Simulation summary

- GaF3(01-12) with one added GaF3 unit, added Ga atom (originally bonded to 6 F) carrying 3 CH3 (the surface has 3 F fewer), 2.01 nm² cell: r²SCAN+rVV10 (remark: a state may be metastable) QTAIM charge of the Ga atom 1.43 e, total Bader charge of the ligands -0.98 e, outward movement of the Ga atom 1.29 angstrom, shortest gallium–surface bond length 1.98 angstrom, number of remaining Ga–surface bonds 1
- fluorinated β-Ga2O3(010), with 11.6 F per nm², top Ga atom (originally bonded to 3 F and 2 O) carrying 1 NMe3, 1.37 nm² cell: r²SCAN+rVV10 (remark: the surface is metastable, as it has a lower form) QTAIM charge of the Ga atom 2.02 e, total Bader charge of the ligands 0.26 e, outward movement of the Ga atom 0.27 angstrom, shortest gallium–surface bond length 1.90 angstrom, number of remaining Ga–surface bonds 5
- 4H-carborundum, Ga-for-Si substitution, at the 2b Wyckoff position with 4 C nearest neighbours, average distance 1.89 Å: r²SCAN QTAIM charge of the Ga atom with the defect in the -1 charge state 1.31 e